First-principles data

1. pristine Pt(111), ordered monolayer of the phosphonic acid C10H6F17O3P (R-PO(OH)2 → RPO3* + H2, R = 1H,1H,2H,2H-perfluorodecyl): BEEF-vdW on rev-vdW-DF2 geometries (remark: not checked against measurements; a small difference, which magnifies errors) grafting energy per additional molecule between grafting densities of 2.50 and 3.00 nm⁻² (negative = favourable) -0.1 eV, grafting energy per additional molecule between grafting densities of 3.00 and 3.75 nm⁻² (negative = favourable) 0.2 eV